{"formula": "Sc", "sg": "Im-3m", "xc": "MACE-MPA-0 (machine-learned potential)", "ΔE vs. HCP [meV per atom]": 112.5}
{"formula": "WMo3", "sg": "P2/m", "case": "+3% biaxial strain in the (001) plane", "xc": "DFT (PBE)", "DOS within ~0.2 eV of E_F [states/eV per atom]": 0.587}